Simulation summary

bare (001) surface of the monoclinic polymorph of ZrO$_2$, ordered monolayer of the alcohol C18H38O (R-OH → RO* + H*, R = octadecyl, H* on a surface anion); rev-vdW-DF2 (remark: this kind of calculation missed its lab check); optimal packing density in terms of energy per molecule, comparing 2.48 and 3.73 2.48 molecules/nm²
bare rutile TiO2(110), ordered monolayer of the phosphonic acid C2H7O3P (R-PO(OH)2 → RPO3H* + H*, R = ethyl, H* on a surface anion); BEEF-vdW on rev-vdW-DF2 geometries (remark: this kind of calculation missed its lab check; sensitive to the slab's thickness; at one density or more, not every molecule is bonded to the surface; at one density or more, a proton has passed between the heads, so the equation gives their average form; at one density or more, protons moved, so the layer isn't quite the equation's product); coverage Γ of lowest E per molecule (tested at 2.61, 3.49 and 5.23) 2.61 molecules/nm²